At the PBEsol level, the TaMo3 (100) surface in P4/nmm (9.5 Å thick film) shows a work function φ of 4.1 eV.

According to r2SCAN, a neutral F vacancy (site 2 of 2) in Li2PbF6 in R3 (36-atom cell) has a cell spin magnetic moment of 1 μ_B and a maximum spin magnetic moment on a single atom of 0.180 μ_B.

According to HISS+SOC, a (101) thin film of Sc2O (≈12 Å thick, Sc → Lu substitution at the outermost Sc sites) has a theoretical electronic band gap of 0.0 eV.

According to r2SCAN+D3(BJ)-ATM, a neutral Ga vacancy in Ti5InGa2 in I4/mcm (32-atom cell) has an average DOS within approximately ±0.4 eV of the Fermi level of 1.069 states/eV per atom.

At the mBEEF level, the WAl (111) surface in Fd-3m (10.8 Å thick film) shows an average DOS within approximately ±0.2 eV of the Fermi level of 0.497 states/eV per atom.

According to rMS-RPBEl, a (110) film of Zr2NbAg (about 7 Å thick, with Cd for the outermost Ag) has an average DOS within approximately ±0.2 eV of the Fermi level of 1.203 states/eV per atom.

According to MACE-MPA-0 (machine-learned potential), Ti substituting for Hf in HfNiCuIn in F-43m (1 in 8) has a substitutional energy of 0.3 eV.

According to r2SCAN+D3(BJ)-ATM, the point defect Na(Cu) in 3R-CuInO2 (substituted fraction x = 1/13) has a substitutional energy of -1.5 eV.

According to vdW-DF, Te substituting for Se in 1T-SnSe2 in P-3m1 (1 in 18) (remark: doubtful: it includes the strain energy of another functional's geometry) has a substitutional energy of 0.4 eV.

At the PBEsol level, Ti2RuNiSb2 in I-42d shows a single-crystal elastic constant C13 of 106.1 GPa, a single-crystal elastic constant C33 of 237.3 GPa, a single-crystal elastic constant C44 of 66.85 GPa, a ν (Hill average) of 0.308, an aggregate compressional wave velocity V_P of 5.550 km/s and an aggregate shear-wave velocity V_S of 2.926 km/s.

At the HISS level, the point defect V(Pb)^{×} in Pb2Ti4O9F2 in C2/m (periodic cell with 34 atoms) shows a theoretical electronic gap between occupied and empty levels of 2.713 eV.

At the r2SCAN level, the alpha-GaBr2 (001) surface (15.0 Å thick film) shows an electron affinity (EA) of 3.4 eV.